DFT results

compound	symmetry	system	method	result
Dy5Pd2In	I4/mcm	species: H2 O2	DFT-r2SCAN	energy given off on taking up H2 2.31 eV per molecule; mass that the first step takes up as H2 0.35 %; energy given off on taking up O2 12.86 eV per molecule; mass that the first step takes up as O2 1.4 %
Y3Pd	Pnma	species: H2	DFT-r2SCAN	energy given off on taking up H2 2.35 eV per molecule; mass that the first step takes up as H2 1.08 %